First-principles data

Within r²SCAN+D3(BJ), a sheet of AgNO2 (space group Imm2) (3 layers) is found to have an EA of 5.58 eV.
Al1 Cl4 Cr3 O4 (space group Amm2) was studied in rev-vdW-DF2, where its cell length a equals 3.813 Å, its b-axis lattice constant equals 6.353 Å, its lattice parameter c equals 15.43 Å, its mass per unit volume equals 3.455 g/cm³, its avg. NN distance rNN equals 2.072 Å and its mean layer spacing equals 7.713 Å.
MgZnCdHgSe4 (space group Pm) was studied in PBEsol+D3(BJ), where its reciprocal of the direction-averaged inverse hole effective mass equals 0.597 m_0.
A 2D sheet of S1 Se3 Sn1 Ti1 (space group Pm) (1L) was studied in r²SCAN+rVV10, where its theoretical band gap equals 0.00 eV.
The (112̄0) face of Al5 As1 P4 (space group R3m) (5.8 Å thick layer) was studied in DFT (LDA), where its avg. NN distance rNN equals 2.340 Å, its z_max − z_min of the slab's atomic positions equals 4.485 Å and its smallest interatomic separation equals 2.310 Å.
The neutral copper interstitial in beta-potassium carbonate (space group C2/c) (vs. pure elements, 36 atoms/cell) was studied in r²SCAN+D4 (remark: doubtful: it includes the strain energy of another functional's geometry), where its formation energy equals 4.21 eV.
A neutral molybdenum-on-tungsten antisite in Mo1 Si4 W1 (space group C2/m) (vs. pure elements, 36 atoms/cell) was studied in DFT (PBE) (remark: doubtful: it includes the strain energy of another functional's geometry), where its formation energy equals -0.57 eV.
A 2D sheet of indium monosulfide was studied in DFT (PBE), where its EA equals 4.46 eV.
The (11-20) surface of ZrC (space group R3m) (4.9 Å film) was studied in DFT (PBE), where its avg. NN distance rNN equals 2.070 Å, its z_max − z_min of the slab's atomic positions equals 3.193 Å and its smallest interatomic separation equals 1.476 Å.
Within DFT (PBEsol), a tellurium substitutional on iodine in Br2 Cs3 I2 Rb1 (space group R3̄m) (1/8 substitution) (remark: doubtful) is found to have a maximum site-projected spin moment of 0.706 μB.
Mn2 P2 Pt1 Ru1 (space group Pmn2₁) was studied in DFT (r2SCAN), where its electronic density of states near the Fermi level (within about 0.4 eV) equals 0.328 states/eV per atom, its spin polarisation in the vicinity of the Fermi level equals -12.35 % and its maximum site-projected spin moment equals 3.387 μB.
The (110) face of rock-salt titanium nitride (10.5 Å thick layer) was studied in rVV10, where its WF equals 3.50 eV. In experiments on TiN (Fm-3m), the work function is 4.7 eV.